Q: What does PET-OMat-S (machine-learned potential) give for W2InAlO8 in P-3m1?
A: The mean atomic volume is 17.3 Å^3/atom.

Q: What does PET-OMat-S (machine-learned potential) give for TiV2O5 in Cmcm?
A: The Hill shear modulus is 66.05 GPa, the aggregate Young's modulus Y (VRH) is 175.8 GPa, the Poisson's ratio νH in the Hill approximation is 0.331, the speed of sound (longitudinal, polycrystalline) is 8.086 km/s, the polycrystalline transverse sound velocity is 4.065 km/s and the Debye temperature from elastic constants is 594.0 K.

Task: estimate the M05-2X result for GaScN2 in R-3m (pressurized to 5 GPa).
Answer: calculated bandgap 5.57 eV

Measurements on unstrained La2O3 (P-3m1) find a static permittivity of 30 (approximate).
Task: estimate the r2SCAN result for A-type La2O3 (-1.5% uniaxial strain parallel to [1-100]).
Answer: low-frequency dielectric constant 25.8

Task: estimate the PBEsol result for AlWSe3S in Amm2.
Answer: ΔHf -0.40 eV per atom

Q: What does LDA (VWN) give for half-Heusler PtHfGe?
A: The hole effective mass (harmonic mean over directions) is 0.308 m_0.

Task: estimate the PBEsol result for Pt4Se3S in I-42m.
Answer: ΔHf -0.30 eV per atom

Task: estimate the HSE06 result for Sn2Mg4BaSi in P4/mmm.
Answer: incompressibility 46 GPa

Q: What does HSE12 give for AlRu4Nb3 in Cmmm (remark: doubtful: the k-mesh, or the interpolation on it, may be too coarse)?
A: The electronic density of states near the Fermi level (within about 0.2 eV) is 0.384 states/eV per atom.

Q: What does MACE-MPA-0 (machine-learned potential) give for ScY3O in Pm-3m?
A: The speed of sound (longitudinal, polycrystalline) is 5.231 km/s, the polycrystalline transverse sound velocity is 3.090 km/s and the Debye temperature from elastic constants is 356.1 K.

Task: estimate the HSE06 result for NaScSe2 in R3m (with the lattice vectors of ScAgSe2).
Answer: calculated bandgap 2.53 eV

Q: What does r2SCAN give for Ca2O2Cl3 in C2/m (-3% strain along [100], no Poisson relaxation)?
A: The mean nearest-neighbour distance is 2.228 Å.

Q: What does PBEsol give for Ga2AlPSb2 in I-4m2?
A: The hole effective mass (harmonic mean over directions) is 0.114 m_0, the Hill shear modulus is 34.36 GPa, the aggregate Young's modulus Y (VRH) is 86.60 GPa, the C11 is 112.4 GPa and the C12 is 23.05 GPa.

Q: What does PBEsol+DMFT give for CrSnInF6 in P3?
A: The largest local d moment surviving at long times in the paramagnet is 2.956 μB and the largest instantaneous d-electron local moment is 3.038 μB.

Q: What does r2SCAN give for Pb6SnTe7 in R-3m (remark: doubtful)?
A: The hole effective mass (harmonic mean over directions) is 0.133 m_0.

Q: What does PET-OMat-S (machine-learned potential) give for Ag3CuV6 in Amm2?
A: The incompressibility is 131 GPa.

Q: What does DD-r²SCANH give for SrZn2F6 in C2/m (-2.4% biaxial strain in the (001) plane)?
A: The calculated lowest direct bandgap is 11.07 eV.

Task: estimate the r2SCAN result for AlCd8 in I4/mmm.
Answer: electronic density of states near the Fermi level (within about 0.2 eV) 0.315 states/eV per atom

Task: estimate the rev-vdW-DF2 result for Al2Cs2SeS3 in Pm (remark: doubtful).
Answer: hole effective mass (harmonic mean over directions) 3.203 m_0

Q: What does rVV10 give for TaTi2Ge2Si4 in C222?
A: The electronic density of states near the Fermi level (within about 0.2 eV) is 0.321 states/eV per atom.

Q: What does sX-LDA give for PdLi2H6 in Fm-3m?
A: The calculated bandgap is 2.29 eV.

Task: estimate the PBEsol result for MoPd3 in Pmmn.
Answer: lowest optical-branch frequency at the BZ center (negative for an imaginary mode) 109.6 cm⁻¹

Task: estimate the MACE-MPA-0 (machine-learned potential) result for B20 CrGe in P213.
Answer: lowest optical-branch frequency at the BZ center (negative for an imaginary mode) 108.5 cm⁻¹

Q: What does r2SCAN give for SnPbZnMgTe4 in P2/m?
A: The ρ is 6.585 g/cm3, the mean nearest-neighbour distance is 3.005 Å, the a-axis lattice constant is 7.532 Å, the length of lattice vector b is 4.334 Å, the lattice constant c is 7.577 Å and the angle β between the conventional lattice vectors a and c is 109.2 degrees.